Rh₅NbSc₄ (space group P4/mmm) was studied in r²SCAN, where its mean Bader charge (Sc) equals 1.56 e, its mean Bader charge (Nb) equals 1.16 e and its mean Bader charge (Rh) equals -1.48 e.
Mo₆PCl₁₇ (space group Imm2) was studied in r²SCAN+U+rVV10, where its mean Bader charge (Mo) equals 1.68 e, its mean Bader charge (P) equals -1.09 e and its mean Bader charge (Cl) equals -0.53 e.